Formula & Case & Theory & Remark & Shortest bond from adsorbate W to surface Ge [Å] & Shortest bond from adsorbate Cl to surface Ge [Å] & Largest change in W-Cl bond length on adsorption [Å] \\
\hline
WCl$_{5}$ on clean Ge(100)-p(2×2) with buckled dimers & intact molecule, surface coverage 0.78 nm^-2 & r2SCAN+rVV10 & the gap nearly closes, so it's sensitive to the cell and method & 2.61 & 2.38 & 0.338 \\